Computed values

HSE06 predicts that Fe on Ga's site with added H near the interface of Si3N4 on the polar faces of GaN (3.2 Å inside GaN from interface 1, Si3N4/GaN on the (0001) Ga face) (remark: one site in one model; its depth differs with its charge; this method missed its lab check) has an isotropic Fe-57 hyperfine coupling constant of the atom with the largest spin density, charge state -1 of -35.4 MHz.